Calculated properties

According to r2SCAN on r2SCAN+rVV10 geometries, the reaction Si-O + CH3OH → Si-OCH3 + H-O of one molecule with one Si-O bond in a-SiO2 with OH:Si = 1:6 (Si36O75H6 cell) (attack on Si bonded to 4 O, cleaving one typical 1.61 Å bond to O that bridges 2 Si at 156°) (remark: barely checked against measurements; the glass is a bond-switching model; probably about 0.2 eV too low, to judge by coupled cluster on molecules) has a relative TS energy ΔETS (w.r.t. the gas-phase reactant and guest-free glass) of 1.90 eV and an E_act with respect to the molecule's most favorable state next to the bond of 2.04 eV.
According to rev-vdW-DF2 on r2SCAN+rVV10 geometries, the reaction Si-O + HBr → Si-Br + H-O of one molecule with one Si-O bond in H-free amorphous silicon oxycarbide with 9 at.% C (Si42C10O64 model) (for one representative 1.67 Å Si–O bond, attacked Si coordinated by 3 O and 1 C, leaving O by 2 Si, Si–O–Si angle 131°) (remark: barely checked against measurements; the glass is a bond-switching model; probably about 0.2 eV too low, to judge by coupled cluster on molecules) has a relative TS energy ΔETS (w.r.t. the gas-phase reactant and guest-free glass) of 2.07 eV and an E_act with respect to the molecule's most favorable state next to the bond of 2.56 eV.
At the rev-vdW-DF2 on r2SCAN+rVV10 geometries level, the reaction Zn-O + HF → Zn-F + H-O of one molecule with one Zn-O bond in non-crystalline Zn2SiO4 (2-bond average, typical sites) (remark: barely checked against measurements; a learned potential made the glass; probably about 0.2 eV too low, to judge by coupled cluster on molecules; the search is unsure in glasses with a metal; many such bonds gave no path; the molecule may have easier ways to react; at some sites the attacked bond doesn't fully break; at some sites a higher saddle may lie on the way) shows a relative TS energy ΔETS (w.r.t. the gas-phase reactant and guest-free glass) of 0.94 eV.
At the r2SCAN on r2SCAN+rVV10 geometries level, the reaction As-As + H2 → As-H + H-As of one molecule with one As-As bond in non-crystalline As2Se3 (at one 2.54 Å bond picked for a low product, with the attacked As bonded to 2 Se and 1 As, and the leaving As to 2 Se and 1 As at angles of 84° and 114° to the bond) (remark: barely checked against measurements; a learned potential made the glass; probably about 0.2 eV too low, to judge by coupled cluster on molecules; a higher saddle may lie on the way) shows a relative TS energy ΔETS (w.r.t. the gas-phase reactant and guest-free glass) of 1.89 eV and an E_act with respect to the molecule's most favorable state next to the bond of 1.73 eV.
At the rev-vdW-DF2 on r2SCAN+rVV10 geometries level, the reaction Si-O + HCl → Si-Cl + H-O of one molecule with one Si-O bond in a-SiOₓ (x = 1.75, Si40O70 model) (for a single 1.65 Å bond selected for its low transition-state energy, attacked Si coordinated by 3 O and 1 Si, leaving O by 2 Si, Si–O–Si angle 146°) (remark: barely checked against measurements; the glass is a bond-switching model; probably about 0.2 eV too low, to judge by coupled cluster on molecules) shows a relative TS energy ΔETS (w.r.t. the gas-phase reactant and guest-free glass) of 0.76 eV and an E_act with respect to the molecule's most favorable state next to the bond of 1.19 eV.
According to rev-vdW-DF2 on r2SCAN+rVV10 geometries, the reaction Si-CH3 + CH3OH → Si-OCH3 + CH4 of one molecule with one Si-CH3 bond in organosilicate glass (SiCOH) with CH3/Si = 1 (Si22C22O33H66 model) (lowest value found among bonds of this type) (remark: barely checked against measurements; the glass is a bond-switching model; probably about 0.2 eV too low, to judge by coupled cluster on molecules) has a relative TS energy ΔETS (w.r.t. the gas-phase reactant and guest-free glass) of 1.47 eV.
At the rev-vdW-DF2 on r2SCAN+rVV10 geometries level, the reaction Ge-Ge + H2S → Ge-SH + H-Ge of one molecule with one Ge-Ge bond in non-crystalline GeSe (one 2.6 Å bond screened for low saddle-point energy, nearest neighbours 2 Se plus 1 Ge for the attacked Ge and 2 Se plus 2 Ge for the leaving Ge, whose remaining bonds lie 103°, 110° and 127° from this one) (remark: barely checked against measurements; a learned potential made the glass; other bonds change too; probably about 0.2 eV too low, to judge by coupled cluster on molecules; includes a lasting rearrangement of the glass) shows a relative TS energy ΔETS (w.r.t. the gas-phase reactant and guest-free glass) of 0.72 eV.
At the PBE0-D3(BJ) on r2SCAN+rVV10 geometries level, the reaction W-O + HCl → W-Cl + H-O of one molecule with one W-O bond in amorphous WO3 (at one 1.81 Å bond picked as typical, with the attacked W bonded to 4 O, and the leaving O to 2 W at an angle of 124° to the bond) (remark: barely checked against measurements; a learned potential made the glass; its cells are open ones, with large voids; probably about 0.2 eV too low, to judge by coupled cluster on molecules; the search is unsure in glasses with a metal; the attacked bond doesn't fully break) shows a relative TS energy ΔETS (w.r.t. the gas-phase reactant and guest-free glass) of 0.54 eV and an E_act with respect to the molecule's most favorable state next to the bond of 1.08 eV.
At the r2SCAN+rVV10 level, the reaction Zn-O + H2O → Zn-OH + H-O of one molecule with one Zn-O bond in amorphous ZnSnO3 (at one 1.99 Å bond picked as typical, with the attacked Zn bonded to 4 O, and the leaving O to 4 Zn at angles of 90°, 109° and 113° to the bond) (remark: barely checked against measurements; a learned potential made the glass; other bonds change too; probably about 0.2 eV too low, to judge by coupled cluster on molecules; the search is unsure in glasses with a metal; the energy may include a settling of the glass) shows a relative TS energy ΔETS (w.r.t. the gas-phase reactant and guest-free glass) of 1.64 eV.
According to r2SCAN+rVV10, the reaction O-Co(C5H5)* + MeOH → O-Co(OMe)* + CpH (co-reactant's ligand exchange; following O-H* + CoCp2 → O-Co(C5H5)* + CpH; the grafted Co is bonded to one O and one OH of the surface) on OH-terminated α-cristobalite SiO2(101), 4.9 single SiOH/nm² (periodic surface cell, 1.63 nm²) (remark: this method missed its lab check on barriers; a spin crossing wasn't calculated; the reference surface isn't in its lowest form; the reference surface relaxed to a lower form) has a saddle-point energy relative to the separated reactants of 0.02 eV and a reverse barrier height with respect to the products in their adsorbed state of 0.65 eV.
At the r2SCAN on r2SCAN+rVV10 geometries level, the reaction Se-Se + HBr → Se-Br + H-Se of one molecule with one Se-Se bond in non-crystalline GeSe2 (at one 2.34 Å bond picked for a low transition state and for a low product, with the attacked Se bonded to 1 Se and 1 Ge, and the leaving Se to 1 Se and 1 Ge at an angle of 101° to the bond) (remark: barely checked against measurements; a learned potential made the glass; other bonds change too; probably about 0.2 eV too low, to judge by coupled cluster on molecules; the highest of 2 saddles; counted from a lower form of the glass) shows a relative TS energy ΔETS (w.r.t. the gas-phase reactant and guest-free glass) of 0.97 eV.
According to r2SCAN on r2SCAN+rVV10 geometries, the reaction Zr-O + HBr → Zr-Br + H-O of one molecule with one Zr-O bond in non-crystalline ZrO2 (lowest value found among bonds of this type) (remark: barely checked against measurements; a learned potential made the glass; probably about 0.2 eV too low, to judge by coupled cluster on molecules; the search is unsure in glasses with a metal; the molecule may have easier ways to react) has a relative TS energy ΔETS (w.r.t. the gas-phase reactant and guest-free glass) of 1.71 eV.
At the rev-vdW-DF2 on r2SCAN+rVV10 geometries level, the reaction Si-N + CH3OH → Si-OCH3 + H-N of one molecule with one Si-N bond in amorphous Si28B24N54C8H10 cell representing SiBCN with 8 at.% H (lowest value found among bonds of this type) (remark: barely checked against measurements; the glass is a bond-switching model; this glass's gap and easiest reactions may be those of defects; probably about 0.2 eV too low, to judge by coupled cluster on molecules) shows a relative TS energy ΔETS (w.r.t. the gas-phase reactant and guest-free glass) of -0.49 eV.
According to r2SCAN+rVV10, the reaction S-S + HBr → S-Br + H-S of one molecule with one S-S bond in non-crystalline GeS2 (at a single 2.05 Å bond chosen to give a low transition state, with the attacked S bonded to 1 S and 1 Ge and the departing S bonded to 1 S and 1 Ge at 101° to the bond) (remark: barely checked against measurements; a learned potential made the glass; other bonds change too; probably about 0.2 eV too low, to judge by coupled cluster on molecules; the highest of 2 saddles) has a relative TS energy ΔETS (w.r.t. the gas-phase reactant and guest-free glass) of 0.59 eV and an E_act with respect to the molecule's most favorable state next to the bond of 1.05 eV.
At the r2SCAN on r2SCAN+rVV10 geometries level, the reaction Si-C + HCl → Si-Cl + H-C of one molecule with one Si-C bond in amorphous Si40O40N18C10H14 cell representing SiOCN with 11 at.% H (3-bond average, typical sites) (remark: barely checked against measurements; the glass is a bond-switching model; probably about 0.2 eV too low, to judge by coupled cluster on molecules; many such bonds gave no path; at some sites a higher saddle may lie on the way) shows a relative TS energy ΔETS (w.r.t. the gas-phase reactant and guest-free glass) of 1.96 eV and an E_act with respect to the molecule's most favorable state next to the bond of 2.14 eV.